Calculated properties

DD-PBE0 on HSE06 geometries run on wurtzite ZnO (P63mc, No. 186), Tc substituting for Zn, charge +1, spin 2, about Cs symmetry, nucleus: Zn with 4 O at 1.93 to 2.03 Å, 2.99 Å from the atom with the most spin, mean of 2 alike finished: quadrupole coupling eQVzz/h of ⁶⁷Zn = 21.9 MHz, net spin on the atom (in its Voronoi cell) = 0.006 electrons
PBEsol on HSE06 geometries run on Al1 N1, zinc-magnesium pair (Zn_Al–Mg_Al), charge 0, spin 1, about Cs symmetry, nucleus: Zn with 4 N at 1.93 to 2.13 Å, part of the defect, 2.06 Å from the atom with the most spin finished: quadrupole coupling eQVzz/h of ⁶⁷Zn = -31.4 MHz, net spin on the atom (in its Voronoi cell) = 0.114 electrons